Simulation summary

1. Hf₀.₅Zr₀.₅O₂ + 6.25 at.% Ag (cation basis), orthorhombic Pbca, antipolar, with 4.69% of O sites empty to balance the dopant charge, 0 GPa, Hf₁₅Zr₁₅Ag₂O₆₁ quasirandom supercell, single configuration: PBEsol (remark: not checked against measurements) shortest pseudocubic lattice parameter 4.996 angstrom, median of the three pseudocubic lattice parameters 5.104 angstrom, largest pseudocubic lattice parameter 5.231 angstrom
2. indium gallium oxide (amorphous, 3 In per 1 Ga), In atom (bonded to 5 O; 2.49 Å from the defect) at interstitial H (charge -1; as a hydroxyl; nearest metals In at 2.5 Å, In at 2.5 Å, In at 2.6 Å, In at 2.8 Å and In at 3.2 Å): r2SCAN (remark: such values missed their lab check, which had only other elements; a learned potential made the glass; metals trap two of the electrons, and in HSE06 such forms are almost never as stable as charge +1; includes a lasting rearrangement of the glass) ¹¹⁵In NQCC (C_Q) 330 MHz, EFG asymmetry parameter η 0.72
3. clean adatom-bearing Si(111)-2×2, band of the Si-H stretch of SiH bonded to three Si (one mode per cell) at the reacting site after the step SiH2Cl2(g) → SiHCl2* + H* (at an adatom and the nearest rest atom (bare Si and bare Si)), 1.5 nm² supercell: rev-vdW-DF2 (remark: the product may have lower forms) harmonic vibrational frequency 2081 1/cm
4. freestanding anatase (I41/amd) TiO₂ (101) slab with 6 cation layers, 2×1 in-plane supercell, bare slab, 2 Y replacing Ti plus 1 O vacancy in a 39 Å² cell, dopants in the topmost cation layer: r²SCAN on r²SCAN+rVV10 geometries (remark: the same calculation in r2SCAN+rVV10 missed its lab check) segregation energy relative to the middle of the film (negative = favorable) -0.350 eV per Y
5. loss of one O atom from adsorbed HCOOH to the Ru(0001) surface, leaving CHOH* and O*, at a CH₃ precoverage of 5.9 per nm², 1.02 nm² surface supercell: RPBE//rev-vdW-DF2 (remark: not checked against measurements; an adsorbed state may be short-lived) reaction energy with each species adsorbed separately 0.27 eV
6. tetragonal rutile SnO₂, chromium-for-tin substitution (Cr(Sn)), charge -1, spin 3/2, about D2h symmetry: PBEsol on HSE06 geometries (remark: not a gapped ground state in this method) total spin-up minus spin-down population of the Cr atoms 2.57 electrons, total spin-up minus spin-down population of the O atoms 0.24 electrons, total spin-up minus spin-down population of the Sn atoms 0.19 electrons
7. GeTe (R3m), polar rhombohedral structure, in tension along [2-1-10], other stresses relaxed: r2SCAN lateral strain ε_lat parallel to [011̄0] at 1% axial extension -0.3 %, lateral strain ε_lat parallel to [011̄0] at 2.5% axial extension -0.6 %
8. reaction Mo(N(CH3)2)4(g) + 4 NH3(g) → Mo(s) + 8 HCN(g) + 14 H2(g): ωB97M(2) with measured sublimation enthalpies (remark: the same calculation in ωB97M-V missed its lab check) reaction enthalpy at 298 K 12.18 eV
9. A-La₂O₃, magnesium-for-lanthanum substitution (Mg(La)), chemical potentials referenced to the elemental phases: HSE06 (remark: a hybrid suits this metal reservoir poorly; not checked against measurements) formation energy (EF = Eg/2) 3.38 eV, most stable charge state with the Fermi level at midgap -1 e, defect formation energy at the valence band maximum (q = +2) 2.82 eV, defect formation energy at the valence band maximum (q = +1) 3.34 eV, defect formation energy at the valence band maximum (q = -1) 5.99 eV
10. fluorinated bixbyite In₂O₃(111) with 3.4 F/nm², ligand transfer F* + AlCl(CH3)2 → CH3* + AlFCl(CH3), which hands CH3 to a top In atom (originally bonded to 3 O and 3 F; already with 2 CH3 in place of as many F; already 2.7 Å from its original site), surface unit cell of 1.78 nm²: RPBE//r²SCAN+rVV10 (remark: r2SCAN+rVV10 missed its lab check on barriers; the barrier may be largely the molecule's release from another site) ETS relative to the separated reactants 0.12 eV
11. the reaction MoH2Cp2* → MoH2(Cp)* + (Cp)* on Si-terminated tetragonal MoSi2(112) precovered with 6.1 Cl per nm², 1.65 nm² cell: rev-vdW-DF2 (remark: this method missed its lab check on clean surfaces' barriers; the surface itself rearranges; includes a transfer of charge that depends on the cell, and is probably overstated; the layer rearranges into a higher form than its reference, and a lower one may exist; the search may have missed a lower arrangement of the layer; may include a further rebuilding of the surface; DFT didn't follow the whole path) transition-state energy relative to the adsorbed reactant 2.75 eV
12. one H atom on free-standing monolayer h-BN with a 21.8° tilt boundary of pentagons and heptagons, with B-B bonds, the relaxed defect's two sides differ, and one is called the upper: HSE06-D3(BJ) on r²SCAN+rVV10 geometries (remark: r2SCAN+rVV10 missed the one such barrier measured; partly strain, at r2SCAN+rVV10's lattice constant) energy at the permeation saddle point (free-atom limit taken as zero) 0.29 eV, transition-state energy for passing through the sheet, relative to ½ H₂ 2.55 eV, transmission transition-state energy referenced to the adsorbed atom on the undefected layer 0.32 eV
13. a shorted capacitor of polar (Pca21) Hf0.5Zr0.5O2 (111) between Rh(111) electrodes, 10 cation planes thick, ordered alloy, fcc Rh strained to fit the film, abrupt single-domain model, polarization counted from cubic fluorite, planes counted from the interface that the polarization points away from: r²SCAN+rVV10 (remark: not checked against measurements) out-of-plane polar cation–anion displacement in cation layer 7 0.17 angstrom, out-of-plane polar cation–anion displacement in cation layer 8 0.17 angstrom, out-of-plane polar cation–anion displacement in cation layer 9 0.17 angstrom, out-of-plane polar cation–anion displacement in cation layer 10 0.23 angstrom
14. Ba-doped rock-salt CaO (2 Ba replacing Ca in 16 formula units), one quasi-random cell, stress-free, space group Fmmm, pseudocubic axes a ≤ b ≤ c: r²SCAN+rVV10 (remark: this method missed its lab check) soft-mode frequency along the a axis 95 1/cm, ω_soft (E ∥ b) 95 1/cm, wavenumber of the soft transverse optical phonon polarised along c 117 1/cm, fractional soft-mode contribution to ε_ion along a 0.13, relative weight of the soft mode in the phonon part of the permittivity (E ∥ b) 0.13, fraction of the c-axis ionic permittivity due to the soft mode 0.23
15. indium zinc oxide (amorphous, 2 In per 1 Zn), O atom (neighbours Zn at 2.00 Å (which has 4 O), In at 2.19 Å (6 O), In at 2.27 Å (6 O), In at 2.28 Å (6 O)), defect-free, melt-quenched sample 6, broadened by 1 eV, energy scale aligned to the experimental peak of ZnO: r²SCAN with half a core hole (remark: not checked against measurements; a learned potential made the glass) O K-edge absorption cross section at the 1st of 3 peaks 1.20 Mb, σ_abs at O K-edge peak 2 of 3 1.14 Mb, O K-edge XAS peak height (absolute cross section, 3rd of 3 peaks) 0.41 Mb
16. a-SiO₂ at a surface coverage of 4.1 OH/nm², reaction O-H* + O-SnMe(NMe2)2* → (O)2SnMe(NMe2)* + HNMe2 (later ligand exchange; following O-H* + SnMe(NMe2)3 → O-SnMe(NMe2)2* + HNMe2; the grafted Sn is bonded to one O of the surface), 1.45 nm² surface cell: transition-state theory on HSE06-D3(BJ)//r²SCAN+rVV10 with a CCSD(T) cluster correction (remark: r2SCAN+rVV10 missed its lab check on barriers; a higher saddle may lie on the way; one patch of a glass that a learned potential made; the products lie above the transition state) base-10 logarithm of the rate constant in s⁻¹ for crossing the activation barrier at 100 °C 5.3, base-10 logarithm of the rate constant in s⁻¹ for crossing the activation barrier at 200 °C 6.7, base-10 logarithm of the rate constant in s⁻¹ for crossing the activation barrier at 300 °C 7.6, base-10 logarithm of the rate constant in s⁻¹ for crossing the activation barrier at 400 °C 8.3